DFT results

the aqueous cleavage of the Si-Cl bond of Si(SiH3)3-Cl (a cluster model of silicon after a halogen's etch) by HF, 6 further explicit waters, etchant at 1 mol/L, associative path by r2SCAN-D4/SMD//B3LYP-D4 (remark: this method missed its lab check) => ΔG(separated reactants → reactant complex) at 25 °C 35.3 kJ mol⁻¹, Gibbs free energy of the intermediate (adduct) relative to the separated reactants at 25 °C 8.0 kJ mol⁻¹, Gibbs free energy of the product complex relative to the separated reactants at 25 °C -10.0 kJ mol⁻¹
cubic GaP, Pd incorporated on the Ga sublattice, net spin 3 μB at charge 0 and 2 μB at charge -1 by HSE06 (remark: the spin is unsure; from an extrapolated curve; such barriers missed their lab check, and real ones can be far lower) => ΔEb for hole capture, q = -1 (classical, from potential energy curves along the configuration coordinate) 0.44 eV